DFT results

formula & space group & method & result & experiment \\
\hline
CsAcGeO4 & P21/m, no. 11 & r2SCAN shifted to the HSE06 gap & static refractive index n(0) 1.73; ε∞ 2.99; real part of the complex refractive index at 589 nm 1.75; double refraction at long wavelengths 0.041; Δn at 589 nm 0.043; Abbe value 48 & - \\
Ni2PdO4 & Cmmm, no. 65 & r2SCAN+U shifted to the HSE06 gap & static refractive index n(0) 2.41; ε∞ 5.81; real part of the complex refractive index at 589 nm 2.54; double refraction at long wavelengths 0.224; Δn at 589 nm 0.259; Abbe value 14 & - \\
Pr2MoO6 & I41/acd, no. 142 & r2SCAN shifted to the HSE06 gap & static refractive index n(0) 2.09; ε∞ 4.38; real part of the complex refractive index at 589 nm 2.15; double refraction at long wavelengths 0.062; Δn at 589 nm 0.071; Abbe value 27 & - \\
Y2Te3 & R-3m, no. 166 & r2SCAN+rVV10 shifted to the HSE06 gap & static refractive index n(0) 2.85; ε∞ 8.12; real part of the complex refractive index at 589 nm 3.41; double refraction at long wavelengths 0.151; Δn at 589 nm 0.183; direct optical absorption onset E_onset at 1 μm⁻¹ 2.28 eV & - \\
SrSe & P63/mmc, no. 194 & r2SCAN+rVV10 shifted to the HSE06 gap & static refractive index n(0) 2.16; ε∞ 4.67; real part of the complex refractive index at 589 nm 2.26; double refraction at long wavelengths 0.037; Δn at 589 nm 0.037; Abbe value 16 & SrSe (Fm-3m): refractive index = 2.22 (at 589 nm); SrSe (rock-salt, Fm-3m): electronic permittivity = 4.8 \\
CuMg30ZnO32 & P4/mmm, no. 123 & r2SCAN shifted to the HSE06 gap & static refractive index n(0) 1.66; ε∞ 2.76; real part of the complex refractive index at 589 nm 1.68; double refraction at long wavelengths 0.025; Δn at 589 nm 0.030; Abbe value 67 & - \\
Na4In3RuO8 & R-3m, no. 166 & r2SCAN shifted to the HSE06 gap & static refractive index n(0) 1.95; ε∞ 3.79; real part of the complex refractive index at 589 nm 2.08; double refraction at long wavelengths 0.150; Δn at 589 nm 0.273; direct optical absorption onset E_onset at 1 μm⁻¹ 2.17 eV & - \\
AgS2 & Cc, no. 9 & r2SCAN shifted to the HSE06 gap & static refractive index n(0) 2.56; ε∞ 6.57; real part of the complex refractive index at 589 nm 2.79; double refraction at long wavelengths 0.293; Δn at 589 nm 0.401; direct optical absorption onset E_onset at 1 μm⁻¹ 2.76 eV & - \\